Calculated properties

Ga₂O₃ (amorphous), Ga atom (bonded to 4 O; 3.59 Å from the defect) at an O vacancy holding two H (charge +2; as one H on metal and a hydroxyl; the missing O was bonded to 3 Ga; nearest metals Ga at 1.7 Å, Ga at 2.1 Å, Ga at 2.9 Å, Ga at 3.3 Å and Ga at 3.4 Å)
functional: HSE06 on r2SCAN geometries
remark: such values missed their lab check; a learned potential made the glass
quadrupole coupling C_Q of ⁷¹Ga: -12.5 MHz

pristine (111) facet of Ir, ordered monolayer of the thiol C2H6S (R-SH → RS* + ½ H2, R = ethyl), 5.24 molecules/nm², 1 per cell
functional: BEEF-vdW on rev-vdW-DF2 geometries
remark: not checked against measurements; a thicker slab probably binds a little more strongly
reaction energy per molecule (from the uncoated surface and the gas, negative if favourable): -1.32 eV

the reaction SiH2Cl2* → SiH2Cl* + Cl* on Si-terminated TaSi2(10-12) precovered with 7.9 CH3 per nm², 1.53 nm² cell
functional: optB88-vdW//rev-vdW-DF2
remark: the same calculation in rev-vdW-DF2 missed its lab check on clean surfaces' barriers; the surface itself rearranges; the layer has a lower arrangement that the search missed; the layer rearranges into a higher form than its reference, and a lower one may exist; the barrier may be far too high, as the top wasn't joined to the reactant; no saddle, as the path falls straight to the products; further bonds break past the saddle
energy of the proposed path's top above the separately adsorbed products: 3.20 eV

SiBCN (amorphous, 8 at% H, model formula Si₂₈B₂₄N₅₄C₈H₁₀), one NO molecule, lowest-energy interstitial site of one cell, centre 2.7 Å from the nearest pristine host atom, shortest contact with the host O···H 2.48 Å
functional: r2SCAN on r2SCAN+rVV10 geometries
remark: not checked against measurements; the glass is a bond-switching model; the search can miss sites where the gas takes an electron or reacts; for the intact gas, which may also react with the glass
solution energy (from the free gas, negative if bound): -0.17 eV